First-principles data

According to HSE06, Mg2SnSiO6 (space group R3, no. 146) has a calculated max. energy gap near EF of 5.453 eV and a calculated gap between the highest occupied and lowest unoccupied levels of 5.453 eV.